compound; case; theory; remark; result
amorphous AlOF; ligand transfer F* + SiHCl(CH3)2 → H* + SiFCl(CH3)2, which hands H to a top Al atom (originally bonded to 4 F and 2 O), 1.39 nm² cell; ωB97M-V//r2SCAN+rVV10; "r2SCAN+rVV10 missed its lab check on barriers; a lower path may exist; includes a rearrangement after desorption; one site of one small amorphous model; the barrier may be largely the molecule's release from another site; the starting site has a lower form"; effective barrier including desorption, defined as the largest rise from any state to a later state 1.86 eV
2×1-reconstructed Si(100) surface with each dimer atom capped by a single hydrogen atom; reaction Si-H* + Sn(iPr)(NMe2)3 → Si-Sn(iPr)(NMe2)2* + HNMe2 (ligand exchange on a hydrogen-ended surface), cell area 1.18 nm²; HSE06-D3(BJ)//r2SCAN+rVV10 with a ωB97M-V cluster correction; "not checked against measurements; includes a rearrangement after desorption"; overall barrier for reaction and desorption, taken as the largest uphill energy difference from any earlier to any later state 0.60 eV
α-cristobalite SiO₂(101) with 4.9 single Si-OH groups per nm²; reaction O-H* + V(NEtMe)4 → O-V(NEtMe)3* + HNEtMe (first ligand exchange), 1.63 nm² supercell; r2SCAN+rVV10; "this method missed its lab check on barriers; a barrierless path may exist; a higher saddle may lie on the way; other bonds change too; the saddle covers only a later part of the step"; energetic span of the reaction path, desorption included (largest rise from any state to a later one) 0.65 eV
LiF(100); ligand transfer F* + HI → I* + HF, which hands I to a top Li atom (originally bonded to 5 F), 1.18 nm² cell; ωB97M-V//r2SCAN+rVV10; "r2SCAN+rVV10 missed its lab check on barriers; a higher saddle may lie on the way; no saddle was found; the ligand ends on another atom"; effective barrier including desorption, defined as the largest rise from any state to a later state 0.59 eV
outward hopping of P at the Si termination of TaSi₂(101̄2); from the preferred subsurface site in the top 2.15 Å to the preferred adsorption site, at 1.0 P atoms per nm²; RPBE on rescaled rev-vdW-DF2 geometries; "not checked against measurements; a host atom moved far off its site; metastable, as a structure with a displaced host atom lies over 1 eV lower"; overall classical barrier height (ZPE excluded) 0.34 eV
inward diffusion of P at the stepped Ir(211) surface; 1.4 P atoms/nm², from its most stable site on the surface to that up to 2.15 Å deep; rev-vdW-DF2; "not checked against measurements; the saddle leads to a state with a displaced host atom"; "overall classical barrier height (ZPE excluded) 2.87 eV; ZPE-corrected barrier minus uncorrected barrier 0 eV; rate prefactor ν at 300 °C 3e+12 s⁻¹"
inward diffusion of F at the Ni-terminated δ-Ni2Si(100) surface; axes b < a < c, the most weakly bound atom of an adsorbed layer of 5.7 F atoms/nm² (3 per cell), with the others left on the surface, from its most stable site on the surface to that up to 2.15 Å deep; rev-vdW-DF2; "not checked against measurements; the saddle leads to a state with another adatom moved"; "overall classical barrier height (ZPE excluded) 3.10 eV; ZPE-corrected barrier minus uncorrected barrier -0.02 eV; rate prefactor ν at 300 °C 1.9e+12 s⁻¹"
inward hydrogen diffusion at ZrSi₂(021) (Si-terminated); a, b, c with c < a < b, 9.8 atoms of H per nm² adsorbed (6 per cell), weakest-bound atom's move from its most favourable surface site to its most favourable site at most 2.58 Å below the surface, the others remaining on the surface; rev-vdW-DF2; not checked against measurements; "overall classical barrier height (ZPE excluded) 1.13 eV; ZPE-corrected barrier minus uncorrected barrier -0.05 eV; rate prefactor ν at 300 °C 7.5e+12 s⁻¹"
bare beta-Mo₂N(001); "etch step *Mo + *NH2 + HF(g) → *Mo-F + NH3(g) (HF turning NH2 into NH3; once the site has reacted with 2 HF), 1.44 nm² supercell"; rev-vdW-DF2//r2SCAN+rVV10; "not checked against measurements; a barrierless path may exist; a better way to the gas may need less; a higher saddle may lie on the way; its electronic state is in doubt; r2SCAN+rVV10's magnetism here may be an artefact; the surface is metastable, as it has a lower form"; effective barrier including desorption, defined as the largest rise from any state to a later state 1.79 eV
fluorinated β-Ga2O3(010), with 11.6 F per nm²; ligand transfer F* + BCl3 → Cl* + BFCl2, which hands Cl to a top Ga atom (originally bonded to 3 F and 2 O), 1.37 nm² cell; rev-vdW-DF2//r2SCAN+rVV10; "r2SCAN+rVV10 missed its lab check on barriers; a higher saddle may lie on the way; a more strongly bound state lies off this path; no saddle was found; the ligand ends on another atom; the surface is metastable, as it has a lower form"; effective barrier including desorption, defined as the largest rise from any state to a later state 0.37 eV
outward F migration at the mixed Si/Ti termination of C54-TiSi₂(131); axes a < b < c, the most weakly bound atom of an adsorbed layer of 5.4 F atoms/nm² (4 per cell), with the others left on the surface, from its most stable site up to 2.15 Å deep to that on the surface; BEEF-vdW on rescaled rev-vdW-DF2 geometries; "not checked against measurements; the saddle leads to a state with a displaced host atom"; overall classical barrier height (ZPE excluded) 0.08 eV
six-coordinated surface site of ScF₃(100); ligand transfer F* + AlCl(CH3)2 → CH3* + AlFCl(CH3), which hands CH3 to a top Sc atom (originally bonded to 6 F), 1.62 nm² supercell; r2SCAN+rVV10; "this method missed its lab check on barriers; a higher saddle may lie on the way; a more strongly bound state lies off this path"; effective barrier including desorption, defined as the largest rise from any state to a later state 3.09 eV
hydroxylated hexagonal La2O3(0001), with 10.0 OH per nm²; "reaction O-H* + Si2Cl6 → O-Si(SiCl3)Cl2* + HCl (first ligand exchange; SiCl3 = trichlorosilyl), 1.20 nm² cell"; RPBE//r2SCAN+rVV10; "r2SCAN+rVV10 missed its lab check on barriers; a higher saddle may lie on the way; a lower path may exist; the path ends above the lowest product, and the step's own rise may be far lower; the products lie above the transition state; the saddle covers only part of the step; the saddle may be that of another motion"; energetic span of the reaction path, desorption included (largest rise from any state to a later one) 1.03 eV
clean GaP(110) surface; "etch step *PH2 + *PH → *P + PH3(g) (PH3 forming from PH2 and a neighbouring PH; once the site has reacted with 3 HF), cell area 1.25 nm²"; HSE06-D3(BJ)//r2SCAN+rVV10; "not checked against measurements; a better way to the gas may need less; the initial surface may have a lower form"; overall reaction barrier, taken as the greatest climb from any state to a later one on the energy profile including desorption 1.99 eV
OH/H-terminated GaAs(110), with one OH per surface Ga and one H per surface As; reaction O-H* + Ti(NMe2)4 → O-Ti(NMe2)3* + HNMe2 (first ligand exchange), 1.35 nm² supercell; HSE06-D3(BJ)//r2SCAN+rVV10; "r2SCAN+rVV10 missed its lab check on barriers; the path ends above the lowest product, and the step's own rise may be far lower"; energetic span of the reaction path, desorption included (largest rise from any state to a later one) 0.28 eV
inward diffusion of N on ferromagnetic Co (0001); 10.5 N/nm² adlayer (5/cell), weakest-bound atom, subsurface ≤ 2.15 Å deep → 2.15–4.3 Å deep, most stable site of each range, rest on the surface; r2SCAN+rVV10 on rescaled rev-vdW-DF2 geometries; "not checked against measurements; metastable, as a structure with another adatom moved lies lower"; overall classical barrier height (ZPE excluded) 1.62 eV
hydroxylated anatase TiO₂(001) (4.7 terminal OH nm⁻²); reaction O-H* + Zr(NMe2)4 → O-Zr(NMe2)3* + HNMe2 (first ligand exchange), 1.28 nm² supercell; HSE06-D3(BJ)//r2SCAN+rVV10; "r2SCAN+rVV10 missed its lab check on barriers; no saddle was found; other bonds change too"; energetic span of the reaction path, desorption included (largest rise from any state to a later one) 0.93 eV
five-coordinate site of α-AlF₃(011̄2); ligand transfer F* + Zn(C2H5)2 → C2H5* + ZnF(C2H5), which hands C2H5 to a top Al atom (originally bonded to 5 F), 1.92 nm² supercell; HSE06-D3(BJ)//r2SCAN+rVV10; "r2SCAN+rVV10 missed its lab check on barriers; a lower path may exist; the product has a lower form"; effective barrier including desorption, defined as the largest rise from any state to a later state 2.93 eV
clean ZrN(100); "etch step *Zr + *NH2 + HCl(g) → *Zr-Cl + NH3(g) (HCl turning NH2 into NH3; once the site has reacted with 2 HCl), 1.36 nm² supercell"; RPBE//r2SCAN+rVV10; "not checked against measurements; a barrierless path may exist; a better way to the gas may need less; a higher saddle may lie on the way; the saddle covers only a later part of the step"; effective barrier including desorption, defined as the largest rise from any state to a later state 0.96 eV
bare AlN(10-10); "etch step *NH2 + *NH → *N + NH3(g) (NH3 forming from NH2 and a neighbouring NH; once the site has reacted with 3 HBr), 0.93 nm² cell"; RPBE//r2SCAN+rVV10; "not checked against measurements; a better way to the gas may need less; the initial surface may have a lower form"; overall reaction barrier, taken as the greatest climb from any state to a later one on the energy profile including desorption 3.28 eV
outward diffusion of C at the Al-terminated Al3Ta(110) surface; 1.4 C atoms/nm², from its most stable site up to 2.15 Å deep to that on the surface; RPBE on rescaled rev-vdW-DF2 geometries; not checked against measurements; overall classical barrier height (ZPE excluded) 1.83 eV
near-surface diffusion of atomic B into the Rh(100) slab; B coverage 1.7 × 10¹⁴ cm⁻², on-surface → subsurface (to 2.15 Å depth), lowest-energy site for each; RPBE on rescaled rev-vdW-DF2 geometries; not checked against measurements; overall classical barrier height (ZPE excluded) 1.22 eV
outward hopping of F at the Si termination of NiSi₂(111); 5.9 F/nm² adlayer (3/cell), weakest-bound atom, 2.58–5.16 Å deep → subsurface ≤ 2.58 Å deep, most stable site of each range, rest on the surface; BEEF-vdW on rescaled rev-vdW-DF2 geometries; "not checked against measurements; a whole plane shifted sideways, so it may depend on the slab's size"; overall classical barrier height (ZPE excluded) 0.71 eV
inward diffusion of O at the Ru(10-11) surface; the most weakly bound atom of an adsorbed layer of 15.1 O atoms/nm² (10 per cell), with the others left on the surface, from its most stable site on the surface to that up to 2.15 Å deep; rev-vdW-DF2; "not checked against measurements; a lower route may have been missed; the highest saddle may be that of a move along the surface"; "overall classical barrier height (ZPE excluded) 2.39 eV; ZPE-corrected barrier minus uncorrected barrier -0.02 eV; rate prefactor ν at 300 °C 5.9e+12 s⁻¹"
fluorinated α-Al₂O₃(0001) with 10.2 F/nm²; ligand transfer F* + HI → I* + HF, which hands I to a top Al atom (originally bonded to 2 O and 2 F), 1.37 nm² supercell; r2SCAN+rVV10; "this method missed its lab check on barriers; a lower path may exist; a more strongly bound state lies off this path; the starting site has a lower form"; effective barrier including desorption, defined as the largest rise from any state to a later state 0.62 eV
hydroxylated monoclinic HfO2(-111), with 2.3 terminal OH, 2.3 bridging OH and 2.3 H2O per nm²; reaction O-H* + Hf(NMe2)4 → O-Hf(NMe2)3* + HNMe2 (first ligand exchange), 1.31 nm² cell; HSE06-D3(BJ)//r2SCAN+rVV10; "r2SCAN+rVV10 missed its lab check on barriers; a barrierless path may exist; the path ends above the lowest product, and the step's own rise may be far lower"; overall barrier for reaction and desorption, taken as the largest uphill energy difference from any earlier to any later state 0.44 eV
Pd(111) whose terrace holds 1.0 Br atoms per nm²; etch step *PdBr + *Br → PdBr2(g) (the Pd is an adatom, and takes Br from the terrace), 1.05 nm² supercell; r2SCAN+rVV10; "not checked against measurements; a higher saddle may lie on the way; another form of the site takes a further ligand with no barrier; r2SCAN+rVV10's magnetism here may be an artefact; the open-shell product is less sure; the saddle may be that of another motion"; effective barrier including desorption, defined as the largest rise from any state to a later state 4.43 eV
fluorinated wurtzite ZnO(10-10), with 11.9 F per nm²; "ligand transfer F* + BCl3 → Cl* + BFCl2, which hands Cl to a top Zn atom (originally bonded to 4 F and 1 O; already with 1 Cl in place of as many F), 1.34 nm² cell"; r2SCAN+rVV10; "this method missed its lab check on barriers; a barrierless path may exist; a more strongly bound state lies off this path; the saddle covers only part of the step; the surface is metastable, as it has a lower form"; effective barrier including desorption, defined as the largest rise from any state to a later state 0.46 eV
inward diffusion of B at the Si-terminated PtSi(011) surface; axes b < a < c, 1.3 B atoms/nm², from its most stable site on the surface to that up to 2.37 Å deep; rev-vdW-DF2; "not checked against measurements; metastable, as a structure with a displaced host atom lies lower; a lower route may have been missed; a lower minimum on the outer side makes the barrier from there higher; the saddle leads to a state with a displaced host atom"; "overall classical barrier height (ZPE excluded) 1.18 eV; ZPE-corrected barrier minus uncorrected barrier -0.04 eV; rate prefactor ν at 300 °C 7.2e+12 s⁻¹"
Ge(100)-(2×1), with one I on each dimer atom; etch step (*Ge)2(*GeI)GeI + Br(g) → (*Ge)2GeIBr + *GeI• (Br• breaking the Ge-Ge dimer bond), 1.28 nm² cell; r2SCAN+rVV10; "this method missed its lab check on barriers; a ligand bridges two atoms, which the equation doesn't show; its electronic state is in doubt; semilocal DFT tends to lower or remove radicals' barriers; the etchant has already bound at the start; the saddle may be that of another motion"; largest cumulative energy rise between any state and a later one on the reaction pathway 0.28 eV
outward diffusion of F at the N-terminated ε-TaN(10-11) surface; the most weakly bound atom of an adsorbed layer of 4.8 F atoms/nm² (4 per cell), with the others left on the surface, from its most stable site 2.15 to 4.3 Å deep to that up to 2.15 Å deep; BEEF-vdW on rescaled rev-vdW-DF2 geometries; "not checked against measurements; the saddle leads to a state with a displaced host atom"; overall classical barrier height (ZPE excluded) 1.11 eV
inward diffusion of P at the Sc-terminated ScSi(010) surface; axes c < a < b, 1.7 P atoms/nm², from its most stable site on the surface to that 2.15 to 4.3 Å deep; rev-vdW-DF2; "not checked against measurements; run without spin, though it may be magnetic; the saddle leads to a state with a displaced host atom"; "overall classical barrier height (ZPE excluded) 3.78 eV; ZPE-corrected barrier minus uncorrected barrier 0.01 eV; rate prefactor ν at 300 °C 1.8e+12 s⁻¹"